Ti2CN (space group I41/amd), Ir migration by the interstitial mechanism, an ordered alloy by optB86b-vdW on r2SCAN geometries (remark: not checked against measurements) -> migration barrier (along [100]) 0.72 eV, migration barrier (in all three dimensions) 1.05 eV, solution energy at the highest saddle (against bulk Ir) 10.30 eV
β-Si3N4(0001) functionalized with NH2 at 6.0/nm² and NH at 6.0/nm², band of the Mo-N stretch of N bonded to Mo and Si (mixed with the Si-N stretch of N bonded to Mo and Si; twist of NH2 bonded to two Si; one mode per cell) at the reacting site before the step N-MoF5* + NH3 → N-MoF4(NH2)* + HF (earlier: MoF6 binds at N-H and loses F as HF; one surface proton had also moved), computational cell 1.5 nm² in area by rev-vdW-DF2 -> mean length of the stretching bonds 1.783 Å
amorphous InGaZnO_x (In/Ga/Zn molar ratio 2/3/1), Ga atom (bonded to 4 O; 3.90 Å from the defect) at interstitial H (charge +1; as a hydroxyl; nearest metals Ga at 2.4 Å, Ga at 2.5 Å, In at 2.7 Å, Ga at 2.9 Å and Ga at 3.0 Å) by LAK on r2SCAN geometries (remark: such values missed their lab check; a learned potential made the glass) -> quadrupole coupling C_Q of ⁷¹Ga 17.1 MHz
sapphire (Al2O3), Hf–Ge complex (HfAl–GeAl), charge -1, spin 1/2, about C3 symmetry, nucleus: Ge with 3 O at 2.01 Å, part of the defect and with the most spin by DD-PBE0 on HSE06 geometries (remark: the isotropic part lacks core polarization) -> isotropic ⁷³Ge hyperfine coupling a -172 MHz, axial ⁷³Ge hyperfine coupling b (A∥ = a + 2b) -31.1 MHz
gaseous AsH(OiPr)2, name: diisopropoxyarsine by binary-encounter-Bethe (BEB) theory on Hartree-Fock orbitals with an ωB97M-V threshold (remark: not checked against measurements) -> electron-impact ionization rate coefficient (Maxwellian electrons, kT = 2 eV) 3.4e-16 m³/s, electron-impact ionization rate coefficient (Maxwellian electrons, kT = 3 eV) 3.1e-15 m³/s, electron-impact ionization rate coefficient (Maxwellian electrons, kT = 5 eV) 2.3e-14 m³/s, electron-impact ionization rate coefficient (Maxwellian electrons, kT = 10 eV) 1.4e-13 m³/s
NH2NH on EtCp-precovered Ir(111) (1.2 EtCp/nm²), slab area 1.61 × 10⁻¹⁴ cm² per cell by r2SCAN+rVV10//rev-vdW-DF2 (remark: the same calculation in rev-vdW-DF2 missed its lab check on clean surfaces; the clean surface's cell may differ in width) -> change in adsorption energy from the clean surface (positive if weaker) 0.41 eV
quartz (SiO2) (space group P3_221), Si-site Tc (TcSi), charge 0, spin 1/2, about C2 symmetry, nucleus: Si with 4 O at 1.61 to 1.62 Å, 3.16 Å from the atom with the most spin, mean of 2 alike by DD-PBE0 on HSE06 geometries (remark: the ground state is unsure) -> net spin on the atom (in its Voronoi cell) 0.005 electrons
baddeleyite-type HfO2, vacancy–Si complex (VO–SiHf), O site, CN = 3 (Hf), d_avg = 2.08 Å, M = 1 μB (q = +1), 0 μB (q = 0), metastable at q = 0 by HSE (remark: one charge is never the lowest (negative U); the host also self-traps holes; such barriers missed their lab check, and real ones can be far lower) -> classical capture barrier from the configuration-coordinate curves (hole capture at charge 0) 1.31 eV, Marcus capture barrier (hole capture at charge 0) 1.65 eV